First-principles data

r2SCAN gives the (010) surface of CSi4 in C2/m (3.5 Å film) a calculated band gap of 0.00 eV. Experiment gives Si0.8C0.2 (alloy, amorphous) a band gap of 2.0 eV (film, plasma-deposited from SiH4 and C2H4).

r2SCAN gives a two-dimensional (2D) nanosheet of BiSb3S3Te3 (remark: doubtful) an ionization potential of 5.52 eV.

PBEsol predicts that a neutral W vacancy in CsNbWO6 in Imma (36-atom cell) has a mean outward NN displacement Δr around the defect of 0.433 Å and a largest displacement magnitude among host-lattice atoms of 0.580 Å.

PBE predicts that a neutral Si antisite on the Te site in a sheet of SiTe2 (36-atom cell, Te-rich) (remark: doubtful) has an E_f of 0.15 eV.

LDA predicts that Al4As2SbP in R3m has a calculated largest gap near EF of 0.312 eV and a calculated gap between the highest occupied and lowest unoccupied levels of 0.312 eV.

PBE gives a (001) slab of KSbSe2 in P2/c (18.8 Å film) a calculated band gap of 1.08 eV.

PBEsol gives Ti3ZrSi4 in Pm a heat of formation of -0.87 eV atom⁻¹.

GFN1-xTB (tight binding) gives a neutral Se antisite on the S site (site 1 of 3) in WNbS3Se in P3m1 (24-atom cell) a N(E) within ~0.4 eV of EF of 0.533 states/eV per atom.

r2SCAN predicts that a (100) slab of NbTaN in P4/nmm (6.3 Å film) has a N(E) within ~0.2 eV of EF of 0.697 states/eV per atom.

LDA gives substitutional Bi on the Ge site (site 1 of 4) in GeSi2 in P3m1 (1 in 12) a unit cell dimension a of 3.888 Å, a lattice parameter c of 19.09 Å, a mean distance between the dopant and its 4 nearest neighbours of 2.633 Å and a ΔV/V (per-atom volumes) of 1.673 %.

revPBE predicts that Pd2SbHg in Fm-3m has a N(E) within ~0.4 eV of EF of 0.340 states/eV per atom.

PBE predicts that C15b AuBe5 has a N(E) within ~0.4 eV of EF of 0.150 states/eV per atom.